Calculated properties

[r2SCAN+rVV10] adsorbate-free Si(100) with buckled Si-Si dimers in a p(2×2) arrangement, C atom (in C2H6N; bonded to 3 H and N; 2.1 Å above the adsorbate-free surface's top heavy atom) of reacted Sn(NMe2)4 (split into C6H18N3Sn (on Si) and C2H6N (on Si)), at a coverage of 0.85/nm² (remark: other products may be lower): shortest bond length C-H = 1.09 Å, longest bond length C-H = 1.10 Å, bond length C-N = 1.45 Å
[r2SCAN+rVV10] α-cristobalite SiO2 (101) with silanol number α_OH = 4.9 nm⁻² (single silanols), C atom (in C5H15N2Si; bonded to 3 H and N; one of 4 alike) of the adsorbed product of the step O-H* + SiMe2(NMe2)2 → O-SiMe(NMe2)2* + CH4, at a coverage of 0.61/nm² (remark: the product may have lower forms): shortest bond length C-H = 1.09 Å, longest bond length C-H = 1.10 Å, bond length C-N = 1.47 Å, height above the adsorbate-free surface's top heavy atom = 1.7 Å
[r2SCAN+rVV10] (2×2)-O/Ru(0001) (0.25 ML, hcp hollow), C atom (bonded to 3 H and Si; C-Si 1.89 Å; one of 2 alike) of intact adsorbed SiMe3(NHSiMe3), at a coverage of 0.99/nm²: shortest bond length C-H = 1.09 Å, longest bond length C-H = 1.12 Å, height above the adsorbate-free surface's top heavy atom = 1.5 Å
[r2SCAN+rVV10] non-crystalline HfO2 carrying 6.7 OH per nm² of surface, C atom (bonded to 2 H and 2 C; level with the adsorbate-free surface's top heavy atom) of intact adsorbed BuSH, at a coverage of 0.84/nm² (remark: one small patch, and a learned potential made the glass): shortest bond length C-H = 1.09 Å, longest bond length C-H = 1.10 Å, bond length C-C = 1.52 Å